Hf$_{0.5}$Zr$_{0.5}$O$_{2}$:(Lu,Ta) in the polar Pca2₁ phase, on 12.5% and 12.5% of cation sites respectively, zero stress, one Hf$_{12}$Zr$_{12}$Lu$_{4}$Ta$_{4}$O$_{64}$ special quasirandom structure (SQS) / r²SCAN (remark: not checked against measurements) / mean optical permittivity 4.89
bare tungsten(110), 1,2-ethanedithiol adsorbed, A = 1.13 nm² per cell / transition-state theory on rev-vdW-DF2//r2SCAN+rVV10 (remark: this method missed its lab check on desorption) / Arrhenius activation energy of molecular desorption (250 °C) 2.64 eV / log10 of the rate constant of molecular desorption in s⁻¹ (150 °C) -12.0 / log10 of the rate constant of molecular desorption in s⁻¹ (250 °C) -6.0 / log10 of the rate constant of molecular desorption in s⁻¹ (350 °C) -1.9 / log10 of the rate constant of molecular desorption in s⁻¹ (450 °C) 1.0
amorphous InGaZnO4 with 6.9 OH per nm², Ga atom (in CH3Ga; bonded to C, and to 3 O of the surface) of the adsorbed product of the step O-H* + O-GaMe2* → (O)2GaMe* + CH4 (earlier: GaMe3 binds at O-H and loses Me as CH4), coverage 0.86 per nm² / PBEsol ΔSCF on r2SCAN+rVV10 geometries (remark: its lab check passed, but had no case like this; one small patch, and a learned potential made the glass; the surface is metastable, as it has a lower form; its calibration, in a metal, may not carry over; the product may have lower forms) / core-level Ga 2p3/2 binding energy (from the vacuum level of the adsorbate-free surface, calibrated to one measured line) 1121.94 eV
a Ga vacancy with added 3 H near the interface of amorphous Al2O3 on amorphous InGaZnO4, 0.4 Å into the amorphous InGaZnO4 from interface 1 / HSE (remark: one site in one model; the defect moves or rebonds away from this site; includes a wider rearrangement of the stack; not checked against measurements) / binding energy (positive if bound) relative to 3 free H atoms (charge +3 before and after) 12.94 eV / binding energy (positive if bound) relative to 3 free H atoms (Fermi level at the VBM of amorphous InGaZnO4) 15.08 eV
diamond cubic Si, point defect N$_{i}$, total magnetic moment 0 μB for q = +1 and 1 μB for q = 0 / DD-r2SCAN (remark: such barriers missed their lab check, and real ones can be far lower) / classical capture barrier from the configuration-coordinate curves (hole capture at charge 0) 0.28 eV / Marcus capture barrier (hole capture at charge 0) 0.16 eV
S vacancy near the interface of amorphous HfO$_{2}$ on single-layer WS$_{2}$, 1.5 Å into the monolayer WS2 from interface 1, total charge 0, reaction: the S vacancy + H2 → 2 H on its cations / HISS (remark: one path at one site in one model; a lower spin state wasn't relaxed; not checked against measurements) / energy of the transition state relative to the neutral site alone and H2 in the gas 0.89 eV
amorphous Si$_{3}$N$_{4}$ with 4.3 NH$_{2}$ and 4.3 NH per 100 Å² of surface, reaction N-H* + HfCl4 → N-HfCl3* + HCl at a full inhibitor layer of butyltrihydroxysilane (bound by Si(nBu)(OH)3 + NH2* → SiC4H11O3* + NH3; 3.4 per nm²), 10 Pa gas pressure, 1.16 nm² cell / transition-state theory on HSE06-D3(BJ)//r2SCAN+rVV10 (remark: not checked against measurements; an unconfirmed saddle; its edge-sharing tetrahedra may be unusually reactive; one patch of a glass that a learned potential made; the slab has a lower form; with estimated vibrations) / log10 of the rate constant of the reaction from the adsorbed state in s⁻¹ (250 °C) -8.9
amorphous mixed oxide of indium, gallium and zinc in the atomic proportions 2:1:3, In atom (bonded to 4 O; 3.60 Å from the defect) at interstitial H (charge -1; as H on metal; nearest metals Ga at 1.7 Å, Zn at 2.0 Å, Zn at 2.4 Å, Zn at 2.8 Å and Zn at 3.2 Å) / r²SCAN (remark: not checked against measurements; a learned potential made the glass; usually not the lowest form at this charge; without the cell's charged background, about 0.2 eV higher per unit of positive charge; with the core hole its sign may differ) / initial-state In 1s binding-energy shift (relative to its element's mean in the defect-free film) 0.27 eV / initial-state In 1s binding-energy shift (relative to the same atom without the defect) -0.12 eV
wurtzite Al0.75Sc0.25N with Zn on 8.33% of the cation sites and Hf on 8.33% of the cation sites, stress-free, one quasi-random Al28Sc12Hf4Zn4N48 cell / r²SCAN (remark: the same calculation in r2SCAN+rVV10 missed its lab check) / electromechanical coupling kt² 19.0 %
H interstitial in an Ru(0001)/amorphous Al$_{2}$O$_{3}$/Ru(0001) stack, z = 9.0 Å from the electrode's outer plane, interface 2, within a-Al$_{2}$O$_{3}$, 10.5×10¹³ cm⁻² / HSE (remark: one site in one model; run without spin) / number of Bader electrons that the electrode gains from the defect 0.72 / length of the H atom's shortest bond, to O 0.990 Å / Bader charge of the H atom 0.64 e
Ir–ring bond cleavage in Ir(cyclo[CCHCHCHCH])(CH$_{2}$CHCHCH$_{2}$)* on Ir(111) to give adsorbed Ir(CH$_{2}$CHCHCH$_{2}$) and adsorbed cyclo[CCHCHCHCH] / harmonic transition-state theory on RPBE//rev-vdW-DF2 (remark: the saddle has no imaginary mode on a rigid slab) / log10 of the forward rate constant in s⁻¹ (200 °C) 3.2 / log10 of the forward rate constant in s⁻¹ (300 °C) 5.0 / log10 of the forward rate constant in s⁻¹ (400 °C) 6.3 / log10 of the backward rate constant in s⁻¹ (300 °C, per site at unit coverages) 5.6
single Cu adatom at an Ni-substituted B-type step of Cu(111), with every second edge atom replaced by Ni / transition-state theory on RPBE with r2SCAN+rVV10's prefactor (remark: the same calculation in r2SCAN+rVV10 missed its lab check on barriers; the added element's arrangement is assumed) / rate per path of hopping along the step's foot (25 °C) 1.3e+06 s⁻¹ / rate per path of hopping along the step's foot (100 °C) 2.4e+07 s⁻¹ / rate per path of hopping along the step's foot (250 °C) 6.5e+08 s⁻¹ / rate per path of hopping along the step's foot (400 °C) 4e+09 s⁻¹